Computed values

With DD-PBE0 on HSE06 geometries, we obtain for Pb on Al's site in α-Al2O3 (R-3c) (charge 0, spin 1/2, about C3 symmetry, nucleus: Al with 6 O at 1.81 to 1.99 Å, 3.17 Å from the atom with the most spin, mean of 3 alike) (remark: the isotropic part lacks core polarization) an a_iso(²⁷Al) of -5.04 MHz and an axial part b of the aluminum-27 hyperfine interaction (A∥ = A_iso + 2b) of 0.37 MHz.
With DD-PBE0 on HSE06 geometries, we obtain for a nickel dopant on an aluminum site (Ni_Al) in wurtzite aluminum nitride (charge +1, spin 1, about C3v symmetry, nucleus: Al with 4 N at 1.87 to 1.94 Å, 3.13 Å from the atom with the most spin, mean of 3 alike) (remark: may be spin-contaminated; the isotropic part lacks core polarization) an a_iso(²⁷Al) of 7.26 MHz and an axial part b of the aluminum-27 hyperfine interaction (A∥ = A_iso + 2b) of 0.52 MHz.